According to PBEsol on r²SCAN geometries, a chromium-for-titanium substitution (CrTi) in TiAl3 in #139 (element-rich limits at μ_i = μ_i(pure element) or where a vacancy formation energy reaches zero, other compounds neglected) (remark: not checked against measurements) has a Cr impurity formation energy in the Ti-rich limit, referenced to bulk Cr of 1.22 eV and a Cr impurity formation energy in the Al-rich limit, referenced to bulk Cr of -0.40 eV.

At the r²SCAN molecular dynamics level, one impact of a neutral 15 eV Ar atom on free sheet of graphene (incident along the normal, on a line that passes 1.10 Å from C at the top and 1.11 Å from C at the top, slab at 0 K, depths below the host's highest atom, negative above it) (remark: one trajectory, not a mean) shows a depth of the projectile at t = 1.3 fs of -3.24 angstrom, a depth of the projectile at t = 9 fs of -2.59 angstrom, a depth of the projectile at t = 16.9 fs of -1.95 angstrom, a depth of the projectile at t = 27.2 fs of -1.34 angstrom, a depth of the projectile at t = 29.7 fs of -1.27 angstrom and a depth of the projectile at t = 63.5 fs of -1.73 angstrom.

At the PBEsol ΔSCF on r²SCAN geometries level, antisite carbon on the silicon sublattice next to antisite silicon on the carbon sublattice (CSi–SiC) in 4H-SiC (4H polytype, charge 0, on the Si site with 4 C at 1.88 to 1.89 Å and the C site with 4 Si at 1.88 to 1.90 Å, atom: C with 3 C at 1.65 to 1.66 Å and 1 Si at 1.85 Å, part of the defect) (remark: such values missed their lab check) shows a C 1s core-level binding energy shift relative to the average over C sites in the perfect crystal of 2.21 eV.

At the scalar-relativistic CCSD(T) level, the Os + Hg system (two neutral atoms in free space) (lowest electronic state found, relative to the separated-atom limit) (remark: not checked against measurements; lacks spin-orbit coupling, which matters here) shows a two-body interaction energy at 1.2 Å separation of 139.9 eV, a two-body interaction energy at 1.3 Å separation of 91.77 eV, a two-body interaction energy at 1.4 Å separation of 60.83 eV, a two-body interaction energy at 1.5 Å separation of 40.67 eV, a two-body interaction energy at 1.6 Å separation of 27.58 eV and a two-body interaction energy at 1.8 Å separation of 12.15 eV.

At the level of a mean-field microkinetic model on rev-vdW-DF2 (worse than guessing on published processes), thermal ALD of Ir on Ir(211) using sequential pulses of (MeCp)Ir(CHD), O2 and H2 (doses: 10 Pa for 2 s then 100 Pa for 10 s then 100 Pa for 10 s, with 5 s purges, chd: 1,3-cyclohexadiene) (remark: this model missed its lab check; every site acts as a step edge in the model; the precursor already loosens a ligand as it lands; the model has no sink for the precursor's carbon, so any that stays limits growth; no sign that the precursor is stable; rests on which adsorbates are assumed to crowd each other; the precursor may go on decomposing, so the real window may end far lower; the film may be impure; by-products leave only because the model's crowding weakens their binding; near this end, the outcome rests on a by-product's vapour pressure, which is very unsure; near this end, growth that counts as self-limited may still rise with the dose) shows an ALD window upper limit (scan range 50–400 °C) of 400 °C.

According to r²SCAN + transition-state theory with a kT/h prefactor, a regular Si-O bond near the interface of SiO2 on the polar faces of Al0.25Ga0.75N (1.6 Å into the amorphous SiO2 from interface 1, the metal face, (0001), of Al0.25Ga0.75N against SiO2, total charge 0, reaction: Si-O + H2O → Si-OH + H-O) (remark: one path at one site in one model; may include a change elsewhere in the stack; not checked against measurements) has a base-10 logarithm of the zero-point-corrected forward rate in s⁻¹ at 125 °C of -10.5, a base-10 logarithm of the zero-point-corrected forward rate in s⁻¹ at 400 °C of -0.7, a log10 k_r (s⁻¹, ZPE-corrected, T = 125 °C) of -25.9 and a log10 k_r (s⁻¹, ZPE-corrected, T = 400 °C) of -9.8.

At the LAK on r²SCAN geometries level, an In atom (neighbours O at 2.11, 2.12, 2.16, 2.19, 2.29 and 2.35 Å; nearest metal Ga at 3.05 Å; 2.94 Å from the defect) at interstitial H (charge +1; as a hydroxyl; nearest metals Ga at 2.4 Å, Ga at 2.4 Å, Ga at 2.4 Å, In at 2.8 Å and In at 2.9 Å) in amorphous In-Ga oxide (In:Ga = 2:1) (remark: such values missed their lab check, which had only other elements; a learned potential made the glass) shows a ¹¹⁵In quadrupole coupling C_Q (eQV_zz/h) of -138 MHz and an EFG tensor asymmetry of 0.68.

According to r²SCAN+rVV10, the band of the Si-O stretch of O bonded to Si and Zr (one mode per cell) at the reacting site after the step Zr-O-H* + Hf(NMe2)4 → Zr-O-Hf(NMe2)3* + HNMe2 (earlier: ZrCl4 binds at O-H and loses Cl as HCl, then H2O replaces the grafted group's Cl with OH, releasing HCl (three times)) on OH-terminated α-cristobalite SiO2(101) with 4.9 single Si-OH groups per nm² (A_cell = 1.6 nm²) (remark: the product may have lower forms) has a mean bond length ⟨r⟩ of the stretching bonds of 1.609 angstrom, a bond-projected interatomic force constant in Cartesian coordinates of 25.8 eV/Å² and a relative weight of the specified vibration in the band of 47 %.

At the HSE06 level, N on O's site next to a vacancy of In in bixbyite In2O3 in Ia-3 (charge 0, spin 1, on the In site with 6 O at a mean 2.19 Å, about C1 symmetry, nucleus: In with 5 O at 2.09 to 2.18 Å, 3.47 Å from the atom with the most spin) (remark: the isotropic part lacks core polarization) shows an isotropic part of the ¹¹⁵In hyperfine interaction of 9.78 MHz and an axial hyperfine parameter b for indium-115 (with A∥ = a + 2b) of 2.91 MHz.

At the PBEsol on HSE06 geometries level, an indium-for-hafnium substitution next to a tantalum-for-hafnium substitution (InHf–TaHf) in m-HfO2 (charge +1, spin 1/2, about C1 symmetry, nucleus: In with 7 O at 2.11 to 2.37 Å, part of the defect, 2.2 Å from the atom with the most spin) shows a ¹¹⁵In nuclear quadrupole coupling constant of 92.4 MHz and an integrated spin magnetization in the atom's Voronoi volume of -0.003 electrons.

At the optB88-vdW//rev-vdW-DF2 level, SiH2I2 adsorbed on Si-terminated IrSi(011) (axes b < a < c) precovered with 2.5 CH2CHCH2 per nm² (lateral cell area: 1.57 nm²) (remark: the same calculation in rev-vdW-DF2 missed its lab check on clean surfaces; it may split as it lands; an adsorbed state may be short-lived; it binds differently on the clean surface) shows an adsorption energy relative to that on the clean surface (positive = destabilized) of 0.19 eV.

According to r²SCAN+rVV10, the etch step (*N)2(*NH)Sn(NH2) + HF(g) + H2O(g) → (*N)2(*NH)SnF + H2O(g) + NH3(g) (HF replacing NH2, with H2O as the proton's relay; Sn in place of the reacting Si atom) on β-Si3N4(0001) with surface group densities of 6.0 nm⁻² for NH2 and 6.0 nm⁻² for NH (1.50 nm² slab model) (remark: a proton is already shared or passed in the adsorbed state) has a barrier ZPE correction (referenced to the adsorbed initial state) of -0.07 eV and a ZPE correction to the coadsorption energy of both molecules before reaction of 0.15 eV.

At the DD-PBE0 on HSE06 geometries level, an oxygen-for-phosphorus substitution next to an oxygen-for-phosphorus substitution (OP–OP) in InP (charge +1, spin 1/2, about Cs symmetry, nucleus: P with 4 In at 2.55 to 2.62 Å, 2.62 Å from the atom with the most spin, mean of 2 alike) (remark: this charge is never the stable one; the isotropic part lacks core polarization) shows an isotropic component of the phosphorus-31 hyperfine tensor of 143 MHz and a dipolar ³¹P hyperfine coupling T (A∥ = A_iso + 2T) of 36.4 MHz.

According to rev-vdW-DF2, an ordered monolayer of the thiol C12H26S (R-SH → RS* + ½ H2, R = dodecyl) on bare Co(0001) (3.81 molecules per nm², 1 per cell) (remark: this kind of calculation missed its lab check; such tilts were far too large) has a θ_tilt of the chains (vs surface normal) of 50 deg.

At the LAK on r²SCAN geometries level, a Ga atom (with a share of the trapped electrons; neighbours O at 1.91, 1.92 and 1.95 Å; nearest metal Zn at 2.41 Å; 1.73 Å from the defect) at an O vacancy holding one H (charge -1; as H on metal; the missing O was bonded to 2 Ga and 1 Zn; nearest metals Zn at 1.6 Å, Ga at 1.7 Å, Ga at 1.9 Å, Ga at 3.2 Å and Ga at 3.2 Å) in amorphous In-Ga-Zn oxide (In:Ga:Zn = 1:4:1) (remark: such values missed their lab check; a learned potential made the glass; metals trap two of the electrons, and in HSE06 such forms are almost never as stable as charge +1) shows a NQCC C_Q for Ga-71 of -26.8 MHz and an EFG tensor asymmetry of 0.41.

According to LAK on r²SCAN geometries, a Ga atom (neighbours O at 1.85, 1.85 and 1.92 Å; H at 1.54 Å; nearest metal Ga at 3.08 Å; 1.54 Å from the defect) at an O vacancy holding two H (charge 0; as two H on metals; the missing O was bonded to 2 Ga and 1 Zn; nearest metals Ga at 1.7 Å, Ga at 2.9 Å, Ga at 3.1 Å, Zn at 3.6 Å and Ga at 3.7 Å) in amorphous Ga-Zn mixed oxide with a molar Ga-to-Zn ratio of 1:1 (remark: such values missed their lab check; a learned potential made the glass; includes a lasting rearrangement of the glass) has a NQCC C_Q for Ga-71 of -28.4 MHz and an EFG tensor asymmetry of 0.70.

According to HISS, a Ga vacancy near the interface of HfO2 on GaN(0001) (4.2 Å into the GaN from interface 2, the N face, (000-1), of GaN against HfO2, at a site bonded to 4 N, Fermi level at the VBM of GaN, against α-Ga) (remark: one site in one model; the defect moves or rebonds away from this site; a hybrid's energy for a metal is a doubtful reference; not checked against measurements) has a formation energy (q = +2) of 5.05 eV and a formation energy (q = +1) of 7.20 eV.

According to one-shot HSE06 on r²SCAN+rVV10 orbitals and geometries, a free-standing (111) film of 6 cation layers cut from monoclinic (P21/c) ZrO2 (bare, doped with 2 Gd for Zr and 1 O vacancy per 49 Å² cell, dopants in the second cation layer) (remark: the same calculation in r2SCAN+rVV10 missed its lab check) has a seg. energy w.r.t. mid-slab (favorable if negative) of -0.590 eV per Gd.

According to RPBE, Sb/W2N(001) (single adatom, clean surface, tetragonal β-Mo2N structure type) (remark: not checked against measurements; the surface is metastable, as it has a lower form) has an adatom adsorption energy E_ads (gas-phase atom as zero, negative if bound) of -4.188 eV.

At the BEEF-vdW on rev-vdW-DF2 geometries level, an ordered monolayer of the thiol C6HF5S (R-SH → RS* + ½ H2, R = pentafluorophenyl) on bare (111)-oriented silver surface (remark: not checked against measurements; without the metal adatoms that real thiolates bind; a small difference, which magnifies errors) shows a differential reaction energy per molecule from 2.78 to 3.47 molecules/nm² (negative = favorable) of -0.6 eV and a differential reaction energy per molecule from 3.47 to 3.97 molecules/nm² (negative = favorable) of 0.0 eV.

According to ωB97M-V/SMD//B3LYP-D4, HF-mediated Si–O bond hydrolysis in Si(OSiH3)3–OH (SiO2 cluster model) in water (with 3 extra explicit water molecules and 1 M etchant, via an associative route) (remark: this method missed its lab check) has a Gibbs energy of activation at 25 °C taken as the largest increase from the reactants or any preceding minimum of 84.0 kJ mol⁻¹, a per-bond log10 TST rate (rate in s⁻¹) for 1 M etchant at T = 25 °C of -1.9 and a log_10 of the per-bond second-order Eyring rate constant (M⁻¹ s⁻¹) at 25 °C in the dilute limit of -1.9.

According to ωB97X-D3(BJ), the entrance-channel complex of the gas-phase MoOCl3 + N2H4 → MoO(NH2NH)Cl2 + HCl protolysis (2S+1 = 2) has a r(Mo–Cl) of the scissile bond of 2.32 angstrom, a MBO(Mo–Cl) for the bond broken during the reaction of 0.93, a r(H–N) of the scissile bond of 1.02 angstrom, a MBO(H–N) for the bond broken during the reaction of 0.98, a r_Mo–N (bond formed during the reaction) of 2.22 angstrom and a Mo-N Mayer bond order (bond formed by the reaction) of 0.56.

According to r²SCAN-D4//ωB97X-D3(BJ), the entrance-channel complex of the gas-phase WOCl4 + PH3 → WO(PH2)Cl3 + HCl protolysis (spin multiplicity 1) (remark: not checked against measurements) has a relative enthalpy ΔH at 298 K (isolated reactants taken as zero) of -38.3 kJ mol⁻¹.

At the ωB97M-V/SMD//B3LYP-D4 with no outer waters level, the aqueous equilibrium [Ru(H2O)6]²⁺ + I⁻ ⇌ [RuI(H2O)5]⁺ + H2O (remark: this method missed its lab check; the method's mean absolute error on like measurements is 9.3 log units) shows a common logarithm of the equilibrium binding constant at 25 °C of 6.5 and a standard Gibbs energy of reaction (Δ_rG°) at 25 °C of -37.3 kJ mol⁻¹.